Simulation summary

Task: estimate the PET-MAD-S 1.6 (machine-learned potential) result for a neutral vacant Au site in CaAu4Ag2 in I4/mmm (28-atom cell, from the pure elements).
Answer: defect formation energy 0.85 eV

Q: What does DFT-PBEsol give for a neutral C interstitial defect in Ag5Pb2O6 in P-31m (26-atom cell, from the pure elements)?
A: The defect formation energy is 0.96 eV.

Task: estimate the DFT-PBEsol result for a neutral vacant Hf site in ordered Hf0.5Zr0.5Zn in P4/mmm (32-atom cell, from the pure elements).
Answer: defect formation energy 2.23 eV

Task: estimate the DFT-HSE06 result for neutral interstitial P in Na3Ca3AlP4 in P63mc (44-atom cell, from the pure elements) (remark: doubtful: it includes the strain energy of another functional's geometry).
Answer: defect formation energy 1.34 eV

Task: estimate the r²SCAN+rVV10 result for a neutral O interstitial defect in Ca2PbI6 in P-31m (27-atom cell, from the pure elements).
Answer: defect formation energy -0.44 eV

Q: What does DFT-PBEsol give for a neutral vacant Mo site (8-fold site) in V4Mo3Fe in P4/mmm (32-atom cell, from the pure elements)?
A: The defect formation energy is 3.66 eV.

Task: estimate the SevenNet-0 (machine-learned potential) result for a neutral Ga-on-Sb antisite (site 1 of 4) in GaAl7As4Sb4 in R3m (48-atom cell, from the pure elements).
Answer: defect formation energy 1.00 eV

Q: What does DFT-HSE06 give for a neutral Ta-on-Nb antisite in Ti2Ta4Nb in P-1 (35-atom cell, from the pure elements) (remark: doubtful: it includes the strain energy of another functional's geometry)?
A: The defect formation energy is 0.07 eV.

Task: estimate the MS1 result for a neutral Al-on-Pt antisite (9-fold site) in BaPt4Al6 in P-6m2 (33-atom cell, from the pure elements) (remark: doubtful: it includes the strain energy of another functional's geometry).
Answer: defect formation energy 3.24 eV

Q: What does rMS-RPBEl give for a neutral Mo-on-Ir antisite (next to 12 Ir) in MoIr7 in Fm-3m (32-atom cell, Ir-rich) (remark: doubtful: it includes the strain energy of another functional's geometry)?
A: The defect formation energy is -0.02 eV.

Q: What does SevenNet-l3i5+D3(BJ) (machine-learned potential) give for a neutral vacant Se site (site 2 of 5) in In7GaSe5S3 in P3m1 (48-atom cell, from the pure elements)?
A: The defect formation energy is 1.90 eV.

Q: What does BEEF-vdW give for a neutral vacant Ni site in CaFe2Ni3 in P6/mmm (36-atom cell, from the pure elements) (remark: doubtful: it includes the strain energy of another functional's geometry)?
A: The defect formation energy is 1.69 eV.

Q: What does LAK give for a neutral vacant Cr site in CrTiHfN3 in P3m1 (24-atom cell, from the pure elements) (remark: not the ground state; doubtful: it includes the strain energy of another functional's geometry)?
A: The defect formation energy is 0.39 eV.

Task: estimate the HSE06+D3(BJ) result for a neutral Se-on-Pt antisite (next to 3 Se and 3 Te) in PtSeTe in P-3m1 (36-atom cell, from the pure elements) (remark: doubtful: it includes the strain energy of another functional's geometry).
Answer: defect formation energy 1.84 eV

Q: What does vdW-DF-cx give for a neutral Mo-on-vanadium antisite (next to 4 Mo, 4 Pd and 6 V) in V3Mo2Pd in P4/mmm (24-atom cell, from the pure elements) (remark: doubtful: it includes the strain energy of another functional's geometry)?
A: The defect formation energy is 0.45 eV.

Q: What does DFT-r2SCAN give for a neutral Ca vacancy in Ca2LaAlN in P4/mmm (30-atom cell, from the pure elements)?
A: The defect formation energy is 2.44 eV.

Task: estimate the PET-MAD-S 1.6 (machine-learned potential) result for a neutral Nb-on-Zn antisite in NbRh2Zn in I4/mmm (32-atom cell, from the pure elements) (remark: doubtful: it relaxed to a cell whose proportions differ from the given one's by over 8%).
Answer: defect formation energy 1.79 eV

Q: What does r²SCAN+D3(BJ) give for a neutral vacant Se site (site 1 of 4) in Hf3TaSe8 in P-3m1 (36-atom cell, from the pure elements)?
A: The defect formation energy is 4.10 eV.

Q: What does rev-vdW-DF2 give for a neutral Li interstitial in Pt5S4Se6 in P3m1 (60-atom cell, from the pure elements) (remark: doubtful: it includes the strain energy of another functional's geometry)?
A: The defect formation energy is -1.13 eV.

Q: What does DFT-PBEsol give for a neutral vacant Pd site (next to 1 Au, 8 Pd and 3 Sb) in Pd6AuSb2 in C2/m (36-atom cell, from the pure elements)?
A: The defect formation energy is 0.92 eV.

Task: estimate the SevenNet-l3i5 (machine-learned potential) result for a neutral Zn-on-Ti antisite (site 3 of 3) in Ti5Ir6Zn in C2/m (24-atom cell, from the pure elements).
Answer: defect formation energy 0.62 eV

Task: estimate the MS0 result for a neutral vacant Na site (site 1 of 2) in Na2CdMnCl6 in R3 (30-atom cell, from the pure elements) (remark: doubtful: it includes the strain energy of another functional's geometry).
Answer: defect formation energy 4.08 eV

Q: What does DFT-PBEsol give for neutral interstitial Mg in Na2MgZrSe4 in P2/m (32-atom cell, from the pure elements)?
A: The defect formation energy is 0.71 eV.

Q: What does DFT-HSE06 give for a neutral Ta-on-Cu antisite in TaIr2Cu in I4/mmm (32-atom cell, from the pure elements) (remark: doubtful: it includes the strain energy of another functional's geometry)?
A: The defect formation energy is -1.26 eV.

Q: What does MACE-MPA-0 (machine-learned potential) give for neutral interstitial Si in TiSi3O8 in P3 (36-atom cell, from the pure elements)?
A: The defect formation energy is 2.81 eV.

Task: estimate the DFT-HSE06 result for a neutral Sn-on-Si antisite (site 3 of 6) in Si3Ge2Sn in Pm (24-atom cell, from the pure elements) (remark: doubtful: it includes the strain energy of another functional's geometry).
Answer: defect formation energy 0.24 eV

Q: What does DFT-HSE06 give for a neutral vacant Sb site (site 3 of 8) in In3GaAl4Sb8 in Pm (32-atom cell, from the pure elements) (remark: doubtful: it includes the strain energy of another functional's geometry)?
A: The defect formation energy is 2.54 eV.

Q: What does DFT (LDA) give for a neutral vacant Sc site (site 2 of 2) in Sc2GaAl2N5 in R3m (40-atom cell, from the pure elements) (remark: doubtful: it includes the strain energy of another functional's geometry)?
A: The defect formation energy is 9.17 eV.

Task: estimate the PET-OMAD-S (machine-learned potential) result for a neutral vacant In site in HfTiInAl in P4mm (32-atom cell, from the pure elements).
Answer: defect formation energy 2.06 eV

Task: estimate the DFT-r2SCAN result for a neutral vacant B site in Ba3Rh7B2 in C2/m (36-atom cell, from the pure elements).
Answer: defect formation energy 2.62 eV

Q: What does DFT-r2SCAN give for a neutral vacant Ba site in Ba2Mg6Ge3 in P31m (33-atom cell, from the pure elements)?
A: The defect formation energy is 2.98 eV.

Q: What does DFT-r2SCAN give for a neutral O interstitial defect in Y3Pt12Sn in P4/mmm (32-atom cell, from the pure elements)?
A: The defect formation energy is 0.59 eV.